Simulation summary

We ran r²SCAN on RaSiO3 [Pm-3m] (remark: or more) and found that its smallest splitting between the lowest and next conduction bands near the conduction band minimum is 5.00 eV and its splitting between the lowest and next conduction bands at the conduction band minimum is 5.00 eV. We ran G0W0 from r²SCAN on CsPd2O3 [R-3m] (start: r²SCAN) and found that its G0W0-corrected r2SCAN minimum direct band gap is 2.04 eV and its energy difference between the lowest direct and fundamental quasiparticle gaps (G₀W₀, r²SCAN starting point) is 0.20 eV.